the gas-phase dissociative electron attachment e⁻ + FeH(CO)3 → FeH(CO)2⁻ + CO was studied in B2GP-PLYP-D3(BJ)//ωB97X-D3(BJ) (remark: not checked against measurements; the double hybrid and the other functionals disagree), where its thermochemical threshold energy at 0 K equals 0.89 eV.
a neutral Li atom interacting with a neutral Os atom in vacuum (ΔE = E_pair − ΣE_atom, lowest electronic state identified) was studied in scalar-relativistic ωB97M-V (remark: not checked against measurements; lacks spin-orbit coupling, which matters here), where its interaction energy (1.3 Å apart) equals 6.990 eV, its interaction energy (1.4 Å apart) equals 4.304 eV, its interaction energy (1.5 Å apart) equals 2.510 eV, its interaction energy (1.6 Å apart) equals 1.245 eV, its interaction energy (1.8 Å apart) equals -0.355 eV and its interaction energy (2 Å apart) equals -1.170 eV.
the reaction Al(CH3)3* → Al(CH3)2* + CH3* on Al/Ni-terminated NiAl(110) precovered with 7.5 CH3 per nm² (A = 0.94 nm²) was studied in optB88-vdW//rev-vdW-DF2 (remark: the same calculation in rev-vdW-DF2 missed its lab check on clean surfaces' barriers; the barrier may be too high, as the path starts above the reactants' lowest state; the saddle has no imaginary mode on a rigid slab), where its activation barrier from the adsorbed reactant equals 1.26 eV and its energy of the transition state relative to the gas-phase reactant equals 0.53 eV.
Within r²SCAN+rVV10, CF₃COOH on an a-SiO₂ slab with surface densities of 2.1 trimethylsiloxy and 2.1 OH per nm² (adsorbed as the whole molecule, 0.69 per square nanometre) (remark: one small patch, and a learned potential made the glass; the surface is metastable, as it has a lower form; at best metastable, as a reacted form is lower in r2SCAN+rVV10) is found to have a shortest hydrogen bond (O-H···O, from the adsorbate's H to the acceptor) of 1.77 Å, a largest change in C-O bond length on adsorption of -0.023 Å, a largest change in O-H bond length on adsorption of 0.021 Å and a largest change in C-F bond length on adsorption of 0.020 Å.
Within PBEsol on HSE06 geometries, an oxygen self-interstitial adjacent to an oxygen self-interstitial in monoclinic Ga₂O₃ (charge -1, spin 1/2, about Ci symmetry, nucleus: O with 1 O at 1.30 Å and 1 Ga at 1.97 Å, part of the defect and with the most spin, mean of 2 alike) (remark: this charge is never the stable one; the sign means little, as η is near 1) is found to have a quadrupole coupling eQVzz/h of ¹⁷O of -13.9 MHz.
Within HSE06, the rock-salt MgO Σ3 (775̄)/(1̄ 1̄ 11)[11̄0] asymmetric tilt grain boundary (remark: from thin grains and few k-points, so it can be tenths of an eV off; the two grains' band edges are offset, which narrows the gap; a lower structure may exist) is found to have a calculated band gap of 4.14 eV, a highest occupied level relative to the bulk valence band maximum of 0.37 eV and a lowest empty level relative to the bulk conduction band minimum of -1.43 eV.
Within rev-vdW-DF2, the decomposition of surface-bound CoCl₂ to surface-bound CoCl and chlorine adatom on Co(0001) (remark: it probably has a faster way to split) is found to have a Co-Cl distance in the transition state (breaking bond) of 2.83 Å, a magnitude of the transition state's imaginary frequency (rigid slab) of 79 cm-1, a net Bader charge on the adsorbate in the transition state of -0.66 e and a zero-point correction to the forward barrier of -0.02 eV.
A C atom (bonded to H, 2 C and Ru; one of 5 alike) of intact adsorbed RuCpEt(CO)2 on uncovered (0001) face of ruthenium (adsorbed at a surface density of 0.99 × 10¹⁴ per cm²) was studied in PBEsol ΔSCF on r²SCAN+rVV10 geometries (remark: not checked against measurements; at best metastable, as a reacted form is lower), where its core-level C 1s binding-energy shift (relative to C bonded to H, 2 C and Ru in gaseous RuCpEt(CO)2, after adding the adsorbate-free surface's work function) equals -1.12 eV.
The hop of a single Si impurity into an adjacent W vacancy in W (space group Im3̄m, cubic) (hop length 2.74 Å, hop vector (0.5, 0.5, 0.5) in units of the lattice vectors a, b, c) was studied in RPBE + a wind-force scattering model (remark: the same calculation in r2SCAN missed its lab check; its sign is often wrong in transition metals), where its electron-wind coefficient K, the wind's effective charge times the resistivity (negative if pushed along the electron flow) (current along the jump) equals 52 μΩ cm.
Within r²SCAN ΔSCF on r²SCAN+rVV10 geometries, a Co atom (bonded to 6 C, and to Si of the surface) of intact adsorbed CoCp(CO)2 on bare Si(100), with buckled dimers (p(2×2)) (coverage 0.85 per nm²) (remark: not checked against measurements; partly dissociated, with a bond stretched by over 18%; less sure for a transition metal in a compound) is found to have an initial-state part of the Co 2p3/2 shift (relative to Co bonded to 7 C in gaseous CoCp(CO)2) of 1.73 eV.
the reaction Mo(PF3)6(g) + 18 HCOOH(g) → Mo(s) + 18 CO2(g) + 6 PH3(g) + 18 HF(g) was studied in ωB97M-V with measured sublimation enthalpies (remark: this method missed its lab check), where its reaction enthalpy at 298 K equals 9.90 eV.
Within r²SCAN + harmonic transition-state theory, H migration by the interstitial mechanism in TiAl (space group P4/mmm) (no tunneling, in the slowest direction, along [001]) (remark: not checked against measurements; run without spin, though r2SCAN would give the crystal moments) is found to have a log10 of the diffusivity in m²/s (100 °C) of -17.4, a log10 of the diffusivity in m²/s (400 °C) of -12.1, a log10 of the diffusivity in m²/s (800 °C) of -9.6, an activation energy of diffusion (Arrhenius slope at 400 °C) of 0.88 eV and a log10 of the diffusion prefactor D0 in m²/s (400 °C) of -5.5.